formula & system & theory & remark & enthalpy relative to the separated reactants at 298 K [kJ mol⁻¹] \\
\hline
InF$_3$·HN(CH$_3$)$_2$ adduct preceding gas-phase protolysis to In(N(CH$_3$)$_2$)F$_2$ and HF & total electron spin 0 & PBE0-D3(BJ)//ωB97X-D3(BJ) & not checked against measurements & -156.4 \\
reactant complex (RC) for the ligand-exchange reaction RuCl₂(CO)₃ + Zn(C₂H₅)₂ → Ru(C₂H₅)Cl(CO)₃ + Zn(C₂H₅)Cl in the gas phase & singlet & ωB97M-V//ωB97X-D3(BJ) & not checked against measurements & -65.8 \\
reactant complex of the gas-phase reaction Hf(CH3)2Cp2 + Si(OH)(OSiH3)3 → Hf(CH3)2Cp(OH) + Si(OSiH3)3(cyclo[CHCHCHCHCH]) & singlet; second reactant: a molecular model of a lone silanol; surface modeled: silica & PBE0-D3(BJ)//ωB97X-D3(BJ) & not checked against measurements & -33.0 \\
reactant complex of the gas-phase ligand exchange Ru(MeCp)2 + Al(CH3)3 → Ru(MeCp)(CH3) + Al(MeCp)(CH3)2 & total electron spin 0 & r2SCAN-D4//ωB97X-D3(BJ) & not checked against measurements & -22.7 \\
pre-reaction complex of the gas-phase ligand exchange ScH$_2$Cl + AlH$_3$ → ScH$_3$ + AlH$_2$Cl & total electron spin 0 & ωB97M-V//ωB97X-D3(BJ) & not checked against measurements & -178.3 \\
product complex for the gas-phase ligand-exchange reaction GaF$_3$ + SiH(CH$_3$)$_3$ → GaHF$_2$ + SiF(CH$_3$)$_3$ & total electron spin 0 & PW6B95-D3(BJ)//ωB97X-D3(BJ) & not checked against measurements & -168.7 \\
the product complex of the gas-phase protolysis Ti(N(CH3)2)2Cl2 + HI → Ti(N(CH3)2)Cl2I + HN(CH3)2 & singlet & PBE0-D3(BJ)//ωB97X-D3(BJ) & not checked against measurements & -114.8 \\
pre-reaction complex of the gas-phase ligand exchange Nb(CH$_3$)$_3$Cl$_2$ + Zn(C$_2$H$_5$)$_2$ → Nb(C$_2$H$_5$)(CH$_3$)$_3$Cl + Zn(C$_2$H$_5$)Cl & total electron spin 0 & ωB97M-V//ωB97X-D3(BJ) & not checked against measurements & -22.2 \\
the product complex of the gas-phase oxygen transfer Ir(hfac)(CO)2 + N2O → IrO(hfac)(CO)2 + N2 & singlet; hfac: hexafluoroacetylacetonate & r2SCAN-D4//ωB97X-D3(BJ) & not checked against measurements; spin-contaminated & 98.5 \\
intermediate of the gas-phase ligand exchange Mo(CH2CHCH2)Cp(CO)2 + Al(CH3)2Cl → MoCpCl(CO)2 + Al(CH2CHCH2)(CH3)2 & S = 0, new bonds formed and old bonds not yet broken & PBE0-D3(BJ)//ωB97X-D3(BJ) & not checked against measurements & 11.3 \\
the product complex of the gas-phase ligand exchange BHCl2 + BH3 → BH2Cl + BH2Cl & singlet & PW6B95-D3(BJ)//ωB97X-D3(BJ) & not checked against measurements & -105.1 \\
pre-reactive complex for the protonolysis reaction TiF$_4$ + CH$_3$SH → Ti(CH$_3$S)F$_3$ + HF in the gas phase & total electron spin 0 & PBE0-D3(BJ)//ωB97X-D3(BJ) & not checked against measurements & -36.4 \\
product complex of the gas-phase abstraction Ti(N(CH3)2)2Cl2 + O → Ti(CH3NCH2)(N(CH3)2)Cl2 + OH & spin triplet & PBE0-D3(BJ)//ωB97X-D3(BJ) & not checked against measurements & -345.4 \\
product complex of the gas-phase abstraction Cu(P(CH3)3)(acac) + O → Cu(P(CH2)(CH3)2)(acac) + OH & triplet; acac: acetylacetonate & PW6B95-D3(BJ)//ωB97X-D3(BJ) & not checked against measurements & -200.1 \\
the product complex of the gas-phase protolysis Ti(N(CH3)2)3Cp + HI → Ti(N(CH3)2)3I + CpH & singlet & r2SCAN-D4//ωB97X-D3(BJ) & not checked against measurements & -68.2 \\
the product complex of the gas-phase ligand exchange GaF3 + In(CH3)3 → Ga(CH3)F2 + In(CH3)2F & singlet & ωB97M-V//ωB97X-D3(BJ) & not checked against measurements & -258.8 \\
the product complex of the gas-phase ligand exchange RuOF4 + AlI3 → RuOF3I + AlFI2 & singlet & r2SCAN-D4//ωB97X-D3(BJ) & not checked against measurements & -219.9 \\
reactant-side complex on the gas-phase abstraction pathway from Al(CH$_3$)$_2$Cl + Br to Al(CH$_2$)(CH$_3$)Cl + HBr & 2S+1 = 2 & ωB97M-V//ωB97X-D3(BJ) & not checked against measurements & -107.8 \\
ligand-exchange intermediate for ReCl$_5$(g) + AlI$_3$(g) → ReCl$_4$I(g) + AlClI$_2$(g) & triplet, both the breaking and the forming bonds present & r2SCAN-D4//ωB97X-D3(BJ) & not checked against measurements; strong spin-orbit coupling is left out & -89.9 \\
product complex for the gas-phase ligand-exchange reaction Al(C$_2$H$_5$)$_3$ + SiCl(CH$_3$)$_3$ → Al(C$_2$H$_5$)$_2$Cl + Si(CH$_2$CH$_3$)(CH$_3$)$_3$ & total electron spin 0 & r2SCAN-D4//ωB97X-D3(BJ) & not checked against measurements & -95.9 \\
reactant complex of the gas-phase ligand exchange AlH(CH3)2 + Al(N(CH3)2)3 → AlH(N(CH3)2)(CH3) + Al(N(CH3)2)2(CH3) & total electron spin 0 & r2SCAN-D4//ωB97X-D3(BJ) & not checked against measurements & -175.5 \\
product complex for the gas-phase ligand-exchange reaction InCl$_3$ + In(CH$_3$)$_3$ → In(CH$_3$)Cl$_2$ + In(CH$_3$)$_2$Cl & total electron spin 0 & ωB97M-V//ωB97X-D3(BJ) & not checked against measurements & -197.1 \\
initial complex formed between MoI$_4$ and SiCl$_2$ in the gas phase en route to the insertion product Mo(SiCl$_2$I)I$_3$ & spin triplet & PBE0-D3(BJ)//ωB97X-D3(BJ) & not checked against measurements & -35.1 \\
the reactant complex of the gas-phase ligand exchange VOCl3 + AlH(CH3)2 → VH(O)Cl2 + Al(CH3)2Cl & singlet & ωB97M-V//ωB97X-D3(BJ) & not checked against measurements & -74.7 \\
pre-reactive complex for the protonolysis reaction MoO(CH$_3$O)$_3$Cl + CH$_3$OH → MoO(CH$_3$O)$_4$ + HCl in the gas phase & total electron spin 0 & r2SCAN-D4//ωB97X-D3(BJ) & not checked against measurements & -50.7 \\
post-reaction complex of the ligand exchange VCl₄ + AlH(CH₃)₂ → VHCl₃ + Al(CH₃)₂Cl in the gas phase & doublet & PW6B95-D3(BJ)//ωB97X-D3(BJ) & not checked against measurements & -125.3 \\
reactant complex of the gas-phase insertion Si(CH3)3(N(CH3)2) + GeH2 → CH3GeH2Si(CH3)2N(CH3)CH3 & total electron spin 0 & ωB97M-V//ωB97X-D3(BJ) & not checked against measurements & -110.7 \\
ligand-exchange intermediate for WOCl$_4$(g) + In(CH$_3$)$_3$(g) → WO(CH$_3$)Cl$_3$(g) + In(CH$_3$)$_2$Cl(g) & S = 0, new bonds formed and old bonds not yet broken & ωB97M-V//ωB97X-D3(BJ) & not checked against measurements & -19.6 \\
pre-reaction complex of the gas-phase ligand exchange PtF$_6$ + SiH$_2$Cl$_2$ → PtClF$_5$ + SiH$_2$ClF & spin triplet & r2SCAN-D4//ωB97X-D3(BJ) & not checked against measurements; strong spin-orbit coupling is left out & -41.6 \\
intermediate of the gas-phase ligand exchange Ni(CH2CHCH2)Cp + BCl3 → NiCpCl + BCl2CH2CHCH2 & S = 0, new bonds formed and old bonds not yet broken & r2SCAN-D4//ωB97X-D3(BJ) & not checked against measurements & -59.2 \\
the reactant complex of the gas-phase abstraction Ga(C2H5)3 + Br → Ga(C2H4)(C2H5)2 + HBr & doublet & PBE0-D3(BJ)//ωB97X-D3(BJ) & not checked against measurements & -162.2 \\
intermediate of the gas-phase ligand exchange Pt(CH3)2(cod) + SiH2I2 → Pt(CH3)(cod)I + SiH2ICH3 & singlet, whose only reacting bonds are the old Pt-C and the new Pt-I; cod: 1,5-cyclooctadiene & PBE0-D3(BJ)//ωB97X-D3(BJ) & not checked against measurements & -20.9 \\